{"compound": "Au2CuAl", "space_group": "Cmmm", "method": "LDA (VWN)", "near-Fermi-level density of states (DOS, window half-width ≈ 0.2 eV) [states/eV per atom]": 0.272, "Fermi velocity averaged over the Fermi surface [10⁵ m/s]": 11.09}
{"compound": "PtIr₂Cu", "space_group": "P4/mmm, #123", "method": "rev-vdW-DF2", "remark": "doubtful", "near-Fermi-level density of states (DOS, window half-width ≈ 0.2 eV) [states/eV per atom]": 1.247, "Fermi velocity averaged over the Fermi surface [10⁵ m/s]": 3.462}
{"compound": "CoNiAgIr", "space_group": "Pmm2, #25", "system": "uniaxial strain ε = +0.5% along [010]", "method": "r2SCAN meta-GGA", "near-Fermi-level density of states (DOS, window half-width ≈ 0.2 eV) [states/eV per atom]": 0.912, "Fermi velocity averaged over the Fermi surface [10⁵ m/s]": 2.653, "spin polarization near the Fermi level [%]": -54.65, "maximum local spin moment [μ_B]": 2.153, "strain energy per atom [meV per atom]": 0.309, "axial stress under uniaxial loading (tensile positive) [GPa]": 1.219}
{"compound": "Pd3Ir3GeSi2", "space_group": "P-6", "system": "on the lattice of Pd3Ni3GeSi2", "method": "DFT (PBEsol)", "near-Fermi-level density of states (DOS, window half-width ≈ 0.2 eV) [states/eV per atom]": 0.598}